DFT results

[r²SCAN+rVV10//rev-vdW-DF2] Co/Si-terminated CoSi(100) with adsorbed cyclo-CH(SiI3)CHCHCHCH (remark: the same calculation in rev-vdW-DF2 missed its lab check; the slab's lower magnetic state isn't used): energy of adsorption (negative = exothermic) = -2.54 eV, energy of formation from HI(g), SiH4(g), CH4(g) and H2(g) = 1.95 eV
[r²SCAN+rVV10] NMe3 adsorbed on Si(100)-(2×1), with one H on each dimer atom, adsorbed without dissociation, 0.85/nm² (remark: not checked against measurements): adsorption energy, defined as E(adsorbate/surface) − E(surface) − E(free adsorbate) = -0.27 eV
[ωB97M-V//r²SCAN+rVV10] atomic F adsorbed on aminated monoclinic HfO2(001), with 3.8 bridging NH2 and 3.8 bridging OH per nm², adsorbate surface density 0.95 × 10¹⁸ m⁻² (remark: not checked against measurements; the surface is metastable, as it has a lower form; a bond of the surface opens): adsorption energy, defined as E(adsorbate/surface) − E(surface) − E(free adsorbate) = -3.01 eV, energy of adsorption from half an isolated F2 molecule = -2.19 eV
[HSE06-D3//r²SCAN+rVV10] SiMe3(OMe) adsorbed on amorphous SiO2 with 4.1 F per nm², adsorbed without dissociation, 0.69/nm² (remark: not checked against measurements; one small patch, and a learned potential made the glass; the surface is metastable, as it has a lower form): adsorption energy, defined as E(adsorbate/surface) − E(surface) − E(free adsorbate) = -0.72 eV
[RPBE-D3//r²SCAN+rVV10] Ru(acac)3 adsorbed on 4H-SiC(0001), with one OH on each top Si atom, adsorbed without dissociation, 0.56/nm² (remark: not checked against measurements; an idealized termination): adsorption energy, defined as E(adsorbate/surface) − E(surface) − E(free adsorbate) = -0.66 eV
[optB88-vdW//rev-vdW-DF2] Cl atom adsorbed on Rh(111) at an O precoverage of 9.9 nm⁻², simulation cell of 1.01 nm² in the surface plane (remark: the same calculation in rev-vdW-DF2 missed its lab check on clean surfaces; the layer rearranges into a higher form than its reference, and a lower one may exist; the search may have missed a lower arrangement of the layer): energy of adsorption (negative = exothermic) = -2.22 eV, adsorption energy difference from the bare surface (positive if weaker) = 1.29 eV
[rev-vdW-DF2] IrF3 adsorbate on Ir(111) (remark: this method missed its lab check): energy of adsorption (negative = exothermic) = -4.26 eV, E_form (ref. Ir(s), HF(g), H2(g)) = 1.29 eV
[r²SCAN+rVV10//rev-vdW-DF2] adsorbed H2O on the Mo–Si-terminated t-MoSi2(110) surface (t = tetragonal) (remark: the same calculation in rev-vdW-DF2 missed its lab check): energy of adsorption (negative = exothermic) = -0.81 eV
[HSE06-D3//r²SCAN+rVV10] CF4/hydroxylated m-ZrO2(-111), bridging OH density 4.5 nm⁻², adsorbed without dissociation, 0.75/nm² (remark: not checked against measurements): adsorption energy, defined as E(adsorbate/surface) − E(surface) − E(free adsorbate) = -0.27 eV
[ωB97M-V//r²SCAN+rVV10] NO adsorbed on amorphous Al2O3 with 7.2 OH per nm², coverage 0.90 per nm², intact (remark: not checked against measurements; one small patch, and a learned potential made the glass; the surface is metastable, as it has a lower form): adsorption energy, defined as E(adsorbate/surface) − E(surface) − E(free adsorbate) = -0.32 eV
[ωB97M-V//r²SCAN+rVV10] BuNH2 adsorbed on Si0.5Ge0.5(100)-(2×1), with one H on each dimer atom, adsorbed without dissociation, 0.82/nm² (remark: not checked against measurements; one random arrangement of the alloy): adsorption energy, defined as E(adsorbate/surface) − E(surface) − E(free adsorbate) = -0.49 eV
[r²SCAN+rVV10] WF6 on Mo(110) bearing a (2×1) half layer of O at threefold sites, adsorbed without dissociation, 0.89/nm² (remark: not checked against measurements): adsorption energy, defined as E(adsorbate/surface) − E(surface) − E(free adsorbate) = -0.87 eV
[r²SCAN+rVV10] BuOH adsorbed on TiN(111), with a full layer of O in the places of the next N, coverage 1.08 per nm², intact (remark: not checked against measurements; an idealized termination; a bond of the surface opens): adsorption energy, defined as E(adsorbate/surface) − E(surface) − E(free adsorbate) = -0.74 eV
[r²SCAN+rVV10] Si(nPr)Cl3 adsorbed on amorphous Si3N4 with 4.3 NH2 and 4.3 NH per nm², adsorbed without dissociation, 0.86/nm² (remark: not checked against measurements; one small patch, and a learned potential made the glass; the surface is metastable, as it has a lower form): adsorption energy, defined as E(adsorbate/surface) − E(surface) − E(free adsorbate) = -0.67 eV
[r²SCAN+rVV10//rev-vdW-DF2] AlH(CH3)2 adsorbed on Al-terminated θ-CuAl2(001) precovered with 2.2 acac per nm², 1.83 nm² cell, acac: acetylacetonate (remark: the same calculation in rev-vdW-DF2 missed its lab check on clean surfaces; the surface itself rearranges; the layer rearranges into a lower form than its reference): energy of adsorption (negative = exothermic) = -1.65 eV
[optB88-vdW//rev-vdW-DF2] SiF3CH3(ads) on TaSi2(10-12) with Si termination (remark: the same calculation in rev-vdW-DF2 missed its lab check): energy of adsorption (negative = exothermic) = -0.40 eV, energy of formation from CH4(g), SiH4(g), HF(g) and H2(g) = -4.43 eV
[RPBE//rev-vdW-DF2] chd adsorbed on Ru(0001) precovered with 2.9 tmm per nm², 1.02 nm² cell, chd: 1,3-cyclohexadiene, tmm: trimethylenemethane (remark: the same calculation in rev-vdW-DF2 missed its lab check on clean surfaces): energy of adsorption (negative = exothermic) = 0.21 eV
[rev-vdW-DF2] acetone adsorbed on bare RuO2(110), adsorbed without dissociation, 0.85/nm² (remark: the same calculation in r2SCAN+rVV10 missed its lab check): adsorption energy, defined as E(adsorbate/surface) − E(surface) − E(free adsorbate) = -1.50 eV
[RPBE//rev-vdW-DF2] Ti(CH3CH(CH3)O)4 adsorbed on Si-terminated C54-TiSi2(111) precovered with 8.8 Si per nm², simulation cell of 1.82 nm² in the surface plane (remark: the same calculation in rev-vdW-DF2 missed its lab check on clean surfaces; the search may have missed a lower arrangement of the layer): energy of adsorption (negative = exothermic) = 0.21 eV
[vdW-DF2] SiBr4 adsorbed on a bare RuAl(110) slab, adsorbed without dissociation, 1.00/nm² (remark: the same calculation in r2SCAN+rVV10 missed its lab check; at best metastable, as a reacted form is lower in r2SCAN+rVV10): adsorption energy, defined as E(adsorbate/surface) − E(surface) − E(free adsorbate) = -0.69 eV
[rev-vdW-DF2] Hf/N-terminated HfN(100) with adsorbed O2 (remark: this method missed its lab check; the program warned about an electronic state): energy of adsorption (negative = exothermic) = -4.17 eV, reaction energy of formation from gaseous H2O and gaseous H2 = 0.68 eV
[rev-vdW-DF2] Si2H6 on the silicon-terminated IrSi(011) surface, Miller index referred to axes b < a < c (remark: this method missed its lab check; some starts fell apart, so it may be short-lived): energy of adsorption (negative = exothermic) = -0.45 eV, reaction energy of formation from gaseous SiH4 and gaseous H2 = -0.34 eV
[rev-vdW-DF2] CH3CH2CH2CH3 adsorbed on Al-terminated γ-TiAl(110) (remark: this method missed its lab check): energy of adsorption (negative = exothermic) = -0.34 eV, reaction energy of formation from gaseous CH4 and gaseous H2 = 1.61 eV
[RPA+rSE@PBEsol//r²SCAN+rVV10] AlMe2Cl adsorbed on bare rutile TiO2(110), adsorbed without dissociation, 0.87/nm² (remark: not checked against measurements; depends on the slab's thickness; counts from the monomer, though the vapour can be largely dimers): adsorption energy, defined as E(adsorbate/surface) − E(surface) − E(free adsorbate) = -2.31 eV
[r²SCAN+rVV10//rev-vdW-DF2] AlCpI2 adsorbed on Al/Sc-terminated Al3Sc(111) (remark: the same calculation in rev-vdW-DF2 missed its lab check): energy of adsorption (negative = exothermic) = -2.38 eV, formation energy w.r.t. Al(s) + CH4(g) + HI(g) + H2(g) = 2.07 eV
[HSE06-D3//r²SCAN+rVV10] SiMe3(NMe2) adsorbed on hydroxylated wurtzite ZnO(10-10), with 3.0 terminal OH, 3.0 bridging OH and 3.0 H2O per nm², adsorbed without dissociation, 0.75/nm² (remark: not checked against measurements): adsorption energy, defined as E(adsorbate/surface) − E(surface) − E(free adsorbate) = -0.76 eV
[r²SCAN+rVV10//rev-vdW-DF2] Ni(iPr-amd)2 adsorbed on Ni-terminated δ-Ni2Si(100) (axes b < a < c), iPr-amd: N,N'-diisopropylacetamidinate (remark: the same calculation in rev-vdW-DF2 missed its lab check): energy of adsorption (negative = exothermic) = -3.63 eV, formation energy w.r.t. Ni(s) + CH4(g) + NH3(g) + H2(g) = 13.21 eV